| compound | symmetry | theory | rigidity modulus [GPa] | modulus of elasticity in tension [GPa] | Poisson's ratio | theoretical density [g/cm3] | K [GPa] | universal anisotropy index A^U | expt. |
|---|---|---|---|---|---|---|---|---|---|
| Au$_{3}$GaSr$_{2}$Zn$_{4}$ | #115 | r2SCAN | 15.7 | 43.9 | 0.39 | 8.68 | 67.6 | 1.6 | - |
| InPt$_{6}$Sc | #123 | r2SCAN | 81.7 | 218 | 0.33 | 17.3 | 219 | 0.26 | - |
| Au$_{3}$FePd$_{4}$ | #123 | r2SCAN | 45.3 | 125 | 0.38 | 14.3 | 171 | 1.6 | - |
| CuRu$_{2}$Sc$_{4}$Sn | #166 | r2SCAN | 38.0 | 103 | 0.36 | 6.57 | 120 | 0.77 | - |
| AsFeO$_{5}$Zn | #19 | r2SCAN+U | 43.3 | 108 | 0.24 | 4.50 | 64.4 | 0.52 | - |
| Ti4InBiN2 | P-6m2 | r2SCAN | 71.0 | 181 | 0.28 | 7.52 | 136 | 0.06 | - |
| AuScZn | #189 | r2SCAN | 32.8 | 89.4 | 0.36 | 9.42 | 105 | 0.88 | - |
| BaTa2O6 | P4/mmm | r2SCAN | 97.5 | 254 | 0.30 | 7.77 | 213 | 1.0 | BaTa2O6 (hexagonal, P6/mmm): density = 7.65 g/cm³ (experimental density) |
| Ir$_{4}$LaSi$_{4}$Y | #123 | r2SCAN | 110 | 271 | 0.23 | 10.8 | 163 | 0.27 | - |
| BaMg3Pt | Pm-3m | r2SCAN | 22.1 | 57.1 | 0.29 | 4.92 | 45.4 | 1.7 | - |
| BiCuS2 | Pnma | r2SCAN+rVV10 | 26.6 | 69.6 | 0.31 | 6.48 | 60.8 | 0.20 | density = 6.38 g/cm³ (emplectite) |
| Na2MnGeF6 | R3 | r2SCAN+U | 14.3 | 39.3 | 0.37 | 3.51 | 47.1 | 1.5 | - |
| Ba$_{2}$La$_{3}$S$_{6}$ | #12 | r2SCAN+rVV10 | 27.3 | 69.5 | 0.27 | 4.33 | 51.1 | 0.93 | - |
| CaSn(PO4)2 | C2/c | r2SCAN | 48.6 | 120 | 0.24 | 3.85 | 70.1 | 0.76 | - |
| Nb$_{2}$SnTe$_{4}$ | #14 | r2SCAN+rVV10 | 23.1 | 57.6 | 0.24 | 6.89 | 28.0 | 6.1 | - |
| WRh2Pd | Pmmn | r2SCAN | 110 | 292 | 0.33 | 14.4 | 288 | 0.16 | - |
| Rh$_{9}$Si$_{2}$Sn$_{3}$Y$_{3}$ | #189 | r2SCAN | 77.9 | 202 | 0.30 | 9.28 | 167 | 0.04 | - |
| Ba$_{3}$O$_{5}$Si | #215 | r2SCAN | 31.2 | 83.0 | 0.33 | 5.22 | 81.3 | 0.24 | - |
| Ba$_{2}$GaMg$_{2}$ | #15 | r2SCAN | 13.0 | 32.9 | 0.26 | 3.80 | 23.1 | 0.45 | - |
| Ni$_{2}$O$_{12}$RuSr$_{6}$ | #12 | r2SCAN+U | 67.5 | 171 | 0.27 | 5.60 | 121 | 0.02 | - |
| MgPd$_{6}$Pt | #225 | r2SCAN | 53.1 | 145 | 0.37 | 11.9 | 179 | 1.3 | - |
| AlPtRhTi | #119 | r2SCAN | 87.4 | 231 | 0.32 | 10.7 | 215 | 0.92 | - |
| Sc2IrCuAl4 | Amm2 | r2SCAN | 69.0 | 173 | 0.25 | 5.64 | 116 | 0.51 | - |
| CoCu$_{2}$Y$_{8}$ | #12 | r2SCAN | 24.0 | 62.4 | 0.30 | 5.24 | 51.8 | 0.68 | - |
| AgRhS$_{2}$ | #11 | r2SCAN | 25.3 | 69.8 | 0.38 | 5.90 | 94.2 | 5.1 | - |
| FNTi | #59 | r2SCAN+rVV10 | 59.2 | 144 | 0.22 | 3.94 | 52.4 | 6.1 | - |
| Au$_{3}$Ca$_{2}$Sn | #25 | r2SCAN | 22.7 | 60.9 | 0.34 | 9.39 | 54.9 | 0.99 | - |
| Hf5TiC6 | C2/m | r2SCAN | 191 | 455 | 0.19 | 11.5 | 245 | 0.01 | - |
| In$_{8}$PdSc$_{2}$ | #123 | r2SCAN | 25.3 | 67.8 | 0.34 | 7.52 | 70.9 | 0.19 | - |
| BiInLa$_{2}$O$_{7}$ | #74 | r2SCAN | 71.6 | 185 | 0.30 | 7.28 | 151 | 0.01 | - |
| F$_{6}$O$_{6}$Sb$_{4}$Zn$_{3}$ | #217 | r2SCAN | 29.8 | 79.7 | 0.34 | 5.45 | 81.3 | 0.06 | - |
| Ga$_{12}$IrSc$_{4}$ | #229 | r2SCAN | 55.8 | 141 | 0.26 | 6.97 | 98.8 | 0.04 | - |